Calculated properties

- LiMnRuO6 [C2, no. 5]: r²SCAN electrons per atom (filled shells, Mn 3d) 4.8, band centre from the valence band top (filled shells, Mn 3d) -3.55 eV, electrons per atom (filled shells, Ru 4d) 5.3, band centre from the valence band top (filled shells, Ru 4d) -5.21 eV, electrons per atom (filled shells, O 2p) 4.7, band centre from the valence band top (filled shells, O 2p) -3.20 eV
- IrIn3F [Cmmm, no. 65]: r2SCAN+rVV10 electrons per atom (filled shells, F 2p) 5.6, band centre from the Fermi level (filled shells, F 2p) -4.66 eV
- Sc3AuC [Imma, no. 74]: r²SCAN electrons per atom (filled shells, Sc 3d) 1.8, band centre from the Fermi level (filled shells, Sc 3d) -1.92 eV, electrons per atom (filled shells, Au 5d) 9.5, band centre from the Fermi level (filled shells, Au 5d) -4.84 eV, electrons per atom (filled shells, C 2p) 3.6, band centre from the Fermi level (filled shells, C 2p) -2.27 eV
- C15H18N2O [P1]: r2SCAN+rVV10 electrons per atom (filled shells, N 2p) 3.4, band centre from the valence band top (filled shells, N 2p) -4.99 eV
- Ca4SiN4 [P-1, no. 2]: r²SCAN electrons per atom (filled shells, Si 3p) 1.1, band centre from the valence band top (filled shells, Si 3p) -3.30 eV, electrons per atom (filled shells, N 2p) 4.7, band centre from the valence band top (filled shells, N 2p) -1.67 eV
- Sc8GeTe4Se3 [R-3m, no. 166]: r²SCAN electrons per atom (filled shells, Sc 3d) 1.9, band centre from the Fermi level (filled shells, Sc 3d) -2.87 eV, electrons per atom (filled shells, Ge 4s) 1.4, band centre from the Fermi level (filled shells, Ge 4s) -9.09 eV, electrons per atom (filled shells, Ge 4p) 3.4, band centre from the Fermi level (filled shells, Ge 4p) -2.49 eV
- C4H5CuN2S3 [P21/c, no. 14]: r2SCAN+rVV10 electrons per atom (filled shells, Cu 3d) 9.7, band centre from the valence band top (filled shells, Cu 3d) -1.48 eV, electrons per atom (filled shells, C 2p) 2.4, band centre from the valence band top (filled shells, C 2p) -6.32 eV, electrons per atom (filled shells, N 2p) 3.6, band centre from the valence band top (filled shells, N 2p) -5.84 eV
- Ag2CuMgF6 [P21/c]: r2SCAN+U electrons per atom (filled shells, Ag 4d) 10, band centre from the valence band top (filled shells, Ag 4d) -0.51 eV, electrons per atom (filled shells, Cu 3d) 9.1, band centre from the valence band top (filled shells, Cu 3d) -3.65 eV, electrons per atom (filled shells, F 2p) 5.8, band centre from the valence band top (filled shells, F 2p) -3.74 eV
- Ag2AuIn [F-43m, no. 216]: r²SCAN electrons per atom (filled shells, In 5p) 2.6, band centre from the Fermi level (filled shells, In 5p) -3.51 eV
- V2WAl [P4/mmm]: r²SCAN electrons per atom (filled shells, V 3d) 3.9, band centre from the Fermi level (filled shells, V 3d) -1.92 eV, electrons per atom (filled shells, W 5d) 5.0, band centre from the Fermi level (filled shells, W 5d) -2.57 eV, electrons per atom (filled shells, Al 3p) 2.5, band centre from the Fermi level (filled shells, Al 3p) -3.18 eV
- BaCu2MnBr8 [C2/m, no. 12]: r2SCAN+U+rVV10 electrons per atom (filled shells, Br 4p) 5.6, band centre from the valence band top (filled shells, Br 4p) -2.06 eV
- LuScS2Cl2 [Pmm2, no. 25]: r2SCAN+rVV10 electrons per atom (filled shells, Cl 3p) 5.4, band centre from the valence band top (filled shells, Cl 3p) -2.72 eV
- C15H16N2OS [P21, no. 4]: r2SCAN+rVV10 electrons per atom (filled shells, C 2p) 2.8, band centre from the valence band top (filled shells, C 2p) -4.79 eV, electrons per atom (filled shells, H 1s) 0.7, band centre from the valence band top (filled shells, H 1s) -5.26 eV, electrons per atom (filled shells, O 2p) 4.6, band centre from the valence band top (filled shells, O 2p) -3.84 eV
- BiGa2BO6 [C2/c, no. 15]: r²SCAN electrons per atom (filled shells, Bi 6s) 1.9, band centre from the valence band top (filled shells, Bi 6s) -7.79 eV, electrons per atom (filled shells, Bi 6p) 1.2, band centre from the valence band top (filled shells, Bi 6p) -3.42 eV, electrons per atom (filled shells, Ga 4s) 0.5, band centre from the valence band top (filled shells, Ga 4s) -6.12 eV
- Tb4Sb3 [I-43d]: r2SCAN+rVV10 electrons per atom (filled shells, Tb 5d) 2.2, band centre from the Fermi level (filled shells, Tb 5d) -2.35 eV, electrons per atom (filled shells, Sb 5s) 1.5, band centre from the Fermi level (filled shells, Sb 5s) -9.83 eV, electrons per atom (filled shells, Sb 5p) 3.7, band centre from the Fermi level (filled shells, Sb 5p) -3.07 eV
- CsAs4F13 [I-4, no. 82]: r²SCAN electrons per atom (filled shells, F 2p) 5.6, band centre from the valence band top (filled shells, F 2p) -3.20 eV